First-principles data

| crystal | symmetry | system | method | remark | result |
|---|---|---|---|---|---|
| (101)-oriented tetragonal Ag2In2Sn surface | #127 | film thickness 9.1 Å | PBEsol+D3(BJ) | doubtful: it includes the strain energy of another functional's geometry | surface energy 0.95 J/m2 |
| InGa7P6As2 | Cm | - | HSE06 | - | computed widest gap near the Fermi level 1.944 eV; computed gap between filled and empty levels 1.944 eV |
| rhombohedral MgY2HfO6 | #146 | Mg_Hf^0, 40-atom supercell, referenced to the pure elements | HSE06 | doubtful: it includes the strain energy of another functional's geometry | formation energy 9.09 eV |
| cubic Rh7Ga | #225 | Cd_Ga, site fraction 1/4 | GGA-PBEsol | - | density of states within about 0.4 eV of the Fermi level 1.053 states/eV per atom |